DFT results

transition-state theory on optB88-vdW//r2SCAN+rVV10 run on methylated amorphous SiO2 (a model of SiOCH), with 2.8 Si-CH3 and 1.4 OH per nm², reaction O-H* + Ge2H6 → O-GeH3* + GeH4, 1.45 nm² cell, gas at 10 Pa (remark: r2SCAN+rVV10 missed its lab check on sticking probabilities; one patch of a glass that a learned potential made; the slab may have a lower form; with estimated vibrations) finished: log10 of the net rate per site in s⁻¹, ignoring competing reactions (150 °C) = -16.6, log10 of the net rate per site in s⁻¹, ignoring competing reactions (250 °C) = -13.3, log10 of the net rate per site in s⁻¹, ignoring competing reactions (350 °C) = -11.1, log10 of the net rate per site in s⁻¹, ignoring competing reactions (450 °C) = -9.5